[HSE06] Na2UO4 in Pbam, (100) surface, 8.5 Å film: surface energy σ = 0.53 J/m^2